Simulation summary

Formula	Symmetry	Case	Functional	Remark	Result
vitreous Nb2O5	-	one Ne atom, at the migration bottleneck of one glass model, inside a ring with 7 Nb and 7 O members, centred 1.17 Å from the nearest atom before gas insertion, tightest contact 2.35 Å from guest Ne to host O	r2SCAN on r2SCAN+rVV10 geometries	not checked against measurements; a learned potential made the glass; bonds of the glass change; the top is approximate, as no saddle converged	ETS − E_gas for permeation (TS: highest point of the easiest path through the glass, gas: free-gas reference state) 0.95 eV; overall diffusion barrier along the optimal minimum-energy path (MEP) through the glass, referenced to the lowest-energy site 1.01 eV
gaseous RuFCl2	-	name: dichlorofluororuthenium	binary-encounter-Bethe (BEB) theory on Hartree-Fock orbitals with an ωB97M-V threshold	not checked against measurements; Hartree-Fock's electronic state may differ from DFT's	peak total electron-impact ionisation cross-section 10.7 Å²; E(σ_max) for electron-impact ionization 84 eV
InGaZnO4	P2/m	Si on Ga's site next to a vacancy of Ga, Ga and Zn ordered in rows, charge -2, C1 symmetry, local vibrational mode: the highest of 4, mainly a stretch of O-Si	RPBE at r2SCAN's lattice	its lab check passed, but had no case like this	harmonic vibrational frequency 953 1/cm
amorphous HfO2 with 6.7 OH per nm²	-	Si atom (bonded to 2 N and 2 C) of intact adsorbed SiMe2(NMe2)2, coverage 0.84 per nm²	r2SCAN ΔSCF on r2SCAN+rVV10 geometries	its lab check passed, but had no case like this; one small patch, and a learned potential made the glass	Si 2p3/2 binding energy (referenced to the vacuum level of the adsorbate-free surface, calibrated to one measured line) 105.57 eV
aqueous conversion of [CeCl2(OH)(H2O)5] (dodecahedral, doublet) to [CeCl2(OH)(H2O)4] (pentagonal bipyramidal, doublet)	-	equation balanced using liquid H2O	r2SCAN-D4/SMD//B3LYP-D4 with no outer waters	not checked against measurements; Ce's f orbital was held fixed, which can move it by several kJ/mol	standard-state Gibbs free energy change (25 °C) 4.7 kJ mol⁻¹
Rh ad-cluster of 4 atoms on Ru(0001)	-	no chemical reaction with the support	r2SCAN+rVV10	this method missed its lab check; a larger cell may hold a lower, longer shape; the program warned about an electronic state	energy of the heaped or upright form less the flat-lying form 1.55 eV
Se1 Zn1	F-43m, no. 216	Shockley partial of 90° character, b = 1/6⟨112⟩, ξ ∥ ⟨110⟩, (111) glide plane, most favourable core geometry identified, periodic array of dipoles with cores spaced 19 Å	r2SCAN	the same calculation in HSE06 missed its lab check	highest occupied level relative to the bulk VBM, over both cores (bulk band gap 1.88 eV) 1.34 eV; E_LUMO − E_VBM(bulk), lowest over both cores (bulk Eg = 1.88 eV) 1.59 eV
gas-phase dissociation SnH2Et2 → SnH2Et + C2H5	-	-	r2SCAN-D4//ωB97X-D3(BJ)	not checked against measurements	bond cleavage energy at 0 K 2.43 eV
wz-AlN:Mg,Si with 25% Mg and 25% Si as percentages of all cation sites	-	no applied stress, one SQS realization with cell contents Al24Mg12Si12N48	HSE06	this method missed its lab check	theoretical E_gap (counting any defect levels) 4.19 eV
L12 Ni3Si	-	-	RPBE + Boltzmann transport	the same calculation in r2SCAN missed its lab check	electron mean free path λ at 295 K, from the ρλ product and the phonon-limited resistivity 6.33 nm; λe (current-weighted, T = 295 K) 10.2 nm
atomic H adsorbed on Ni/Si-terminated NiSi(111) precovered with 1.9 (Cp) per nm²	-	A = 1.54 nm²	RPBE//rev-vdW-DF2	the same calculation in rev-vdW-DF2 missed its lab check on clean surfaces; the clean surface's cell may differ in width	change in adsorption energy relative to the clean surface (positive = weaker binding) -0.06 eV
dicobalt hexacarbonyl tert-butylacetylene adsorbed on bare Rh(111)	-	coverage 1.01 per nm², reacted: split into Co2C10H10O4 (on Rh) and 2 × CO (on Rh), 1 C-H and 2 Co-C bonds opened and 1 Co-H bond formed	vdW-DF2	the same calculation in r2SCAN+rVV10 missed its lab check; other products may be lower	reactive adsorption energy from the gas (negative if exothermic) -3.54 eV